Calculations on the (100) surface of RbLi2F3 (space group I4/mmm) (5.8 Å film) with PBEsol yield a conduction band minimum below the vacuum level of 1.03 eV.